Computed values

NbNaO3 (#160), ε_biax = -0.75% in the (0001) plane by PBE+D3(BJ)-ATM+SOC → energy relative to the unstrained cell 1.154 meV/atom, mean in-plane stress, positive in tension -2.014 GPa